amorphous InGaZnO4 cooled from the melt at 3 K/ps, O atom (bonded to 3 In and 1 Zn; 3.77 Å from the defect) at an O vacancy holding one H (charge +1; as H on metal; the missing O was bonded to 2 Ga and 1 Zn; nearest metals Ga at 1.8 Å, Ga at 2.0 Å, Zn at 2.7 Å, Zn at 2.9 Å and Zn at 3.2 Å) by HSE06 on r²SCAN geometries (remark: such values missed their lab check; a learned potential made the glass; the sign means little, as η is near 1) => quadrupole coupling C_Q of ¹⁷O 2.47 MHz
amorphous SiO2 with 4.1 Si-CH3 per nm², C atom (in C4H8O; bonded to H, O and C, and to C of the surface) of reacted butanal (turned into C5H11O (with CH3 from the slab, on Si)), coverage 0.69 per nm² by HSE06 ΔSCF on r²SCAN+rVV10 geometries (remark: not checked against measurements; one small patch, and a learned potential made the glass; other products may be lower) => core-level C 1s binding-energy shift (relative to C bonded to H, O and C in gaseous butanal) -2.69 eV